{"formula": "Pt2AgO6(210) surface", "sg": "No. 136", "xc": "r2SCAN meta-GGA", "surface energy [J/m²]": 1.26}
{"formula": "InAuPtYb", "sg": "No. 216", "xc": "GGA-PBEsol", "net moment [μB per atom]": 0.00}
{"formula": "InMg2LiS4", "sg": "No. 123", "xc": "r2SCAN meta-GGA", "energy of formation [eV per atom]": -1.30}
{"formula": "ReGa15N16", "sg": "No. 217", "xc": "r2SCANh", "density [g/cm³]": 6.60, "energy above competing phases [meV/atom]": 136}